trigonal barium disilicide, ε_biax = +1.5% in the (11-20) plane by r²SCAN => DOS within ~0.2 eV of EF 0.267 states/eV per atom, avg. Fermi velocity vF 5.641 10⁵ m/s, energy relative to the unstrained structure 3.637 meV/atom, average in-plane normal stress (+ tensile, − compressive) 1.639 GPa
AuFe₄Mo in F-43m, ε_biax = +1% in the (001) plane by r²SCAN (remark: doubtful) => DOS within ~0.2 eV of EF 0.741 states/eV per atom, spin polarization ratio near the Fermi energy -26.12 %, largest single-site spin moment (m_max) 2.574 Bohr magnetons, energy relative to the unstrained structure 1.878 meV/atom, average in-plane normal stress (+ tensile, − compressive) 2.443 GPa
AlCo₄GeMn₂ in P4/mmm by r²SCAN => DOS within ~0.2 eV of EF 0.437 states/eV per atom, spin polarization ratio near the Fermi energy 61.00 %, largest single-site spin moment (m_max) 3.102 Bohr magnetons
wurtzite manganese(II) sulfide, at 2 GPa by PBEsol+SOC (remark: not the ground state) => DOS within ~0.2 eV of EF 0.607 states/eV per atom, largest single-site spin moment (m_max) 4.188 Bohr magnetons, maximum on-site orbital magnetic moment (absolute value) 0.006 Bohr magnetons; vs lab value: MnS (wurtzite, P63mc) at ambient pressure: ordered moment = 5 μB (for Mn)
CdCu₂SnTe₄ in Pmm2 by WC => DOS within ~0.2 eV of EF 0.114 states/eV per atom
Fe₂LaMgSb₂ in P-3m1 by MS0 => DOS within ~0.2 eV of EF 0.915 states/eV per atom, spin polarization ratio near the Fermi energy -64.08 %, largest single-site spin moment (m_max) 2.256 Bohr magnetons
PdS₂Se₂W in P-3m1 by LDA => DOS within ~0.2 eV of EF 0.291 states/eV per atom
As₂La₂Pt in P6₃/mmc, ε_biax = -3% in the (0001) plane by r²SCAN => DOS within ~0.2 eV of EF 0.293 states/eV per atom, energy relative to the unstrained structure 27.37 meV/atom, average in-plane normal stress (+ tensile, − compressive) -5.482 GPa